Q: What does SevenNet-l3i5 (machine-learned potential) give for Co$_2$Ni$_2$PtAl$_5$ (P2/m, monoclinic)?
A: The bulk modulus is 173 GPa.

Q: What does PET-OMAD-S (machine-learned potential) give for K2PdS2 (Immm)?
A: The bulk modulus is 36 GPa.

Task: estimate the HSE06+D3(BJ) result for C$_{16}$H$_{22}$Br$_6$F$_2$As$_2$Sn (P-1, triclinic).
Answer: bulk modulus 9 GPa

Q: What does r2SCAN give for RbUF$_6$ (R-3, rhombohedral) (remark: doubtful)?
A: The bulk modulus is 17 GPa.

Q: What does PET-OMat-S (machine-learned potential) give for Ti2Al3Co3 (R-3m) (on the lattice of Ti2Al3Pt3)?
A: The bulk modulus is 61 GPa.

Task: estimate the PBEsol result for CsTlIn$_2$Cl$_4$ (P2/m, monoclinic).
Answer: bulk modulus 21 GPa

Task: estimate the PET-OMat-S (machine-learned potential) result for Ta$_2$Ir$_5$Co (Amm2, orthorhombic).
Answer: bulk modulus 298 GPa

Q: What does MACE-MPA-0 (machine-learned potential) give for Mn3CdO4 (Pmmm) (remark: not the ground state)?
A: The bulk modulus is 162 GPa.

Q: What does PET-OMAD-S (machine-learned potential) give for Au$_8$AgPb$_2$ (C2/m, monoclinic)?
A: The bulk modulus is 94 GPa.

Q: What does r2SCAN give for CrFe$_2$Si$_3$ (Cmmm, orthorhombic)?
A: The bulk modulus is 165 GPa.

Task: estimate the PBEsol result for Ti$_5$Mo$_4$Ir (P4/mmm, tetragonal).
Answer: bulk modulus 198 GPa

Task: estimate the optB88-vdW result for Pb2H6Zn (P21/c).
Answer: bulk modulus 12 GPa